Calculated properties

compound	symmetry	functional	average of the 12 shortest interatomic distances from the Rb site [Å]
Rb₃TaNb₂O₉	No. 8	PBEsol	2.865